{"formula": "amorphous Ta48Ti31Ni21", "xc": "r²SCAN", "remark": "a learned potential made the glass; not converged", "thermopower at 300 K [μV/K]": 3.8}
{"formula": "amorphous Ni61Au22P17", "xc": "r²SCAN", "remark": "a learned potential made the glass; the alloy has partly unmixed; not converged", "thermopower at 300 K [μV/K]": 0.1}
{"formula": "amorphous Ti58Ca24La12W6", "xc": "r²SCAN", "remark": "a learned potential made the glass; the alloy has partly unmixed; not converged", "thermopower at 300 K [μV/K]": 0.4}
{"formula": "amorphous Mo59Ta41", "xc": "r²SCAN", "remark": "a learned potential made the glass; not converged", "thermopower at 300 K [μV/K]": 1.6}
{"formula": "amorphous Cu25Nb18.8Ni18.8Ti18.8Zr18.8", "xc": "r²SCAN", "remark": "a learned potential made the glass; not converged", "thermopower at 300 K [μV/K]": 0.2}
{"formula": "amorphous W76Al18Nb6", "xc": "r²SCAN", "remark": "a learned potential made the glass; some cells are partly ordered; not converged", "thermopower at 300 K [μV/K]": -1.6}
{"formula": "amorphous Ni51Cu30P19", "xc": "r²SCAN", "remark": "a learned potential made the glass; not converged", "thermopower at 300 K [μV/K]": 2.8}
{"formula": "amorphous Zr47Cu31Al13Ni9", "xc": "r²SCAN", "remark": "a learned potential made the glass; not converged", "thermopower at 300 K [μV/K]": 1.6}
{"formula": "amorphous Zr67W21Si12", "xc": "r²SCAN", "remark": "a learned potential made the glass; not converged", "thermopower at 300 K [μV/K]": 2.6}
{"formula": "amorphous W61Ni39", "xc": "r²SCAN", "remark": "a learned potential made the glass; some cells are partly ordered; not converged", "thermopower at 300 K [μV/K]": 1.6}
{"formula": "amorphous W76La24", "xc": "r²SCAN", "remark": "a learned potential made the glass; the alloy has partly unmixed; not converged", "thermopower at 300 K [μV/K]": 1.3}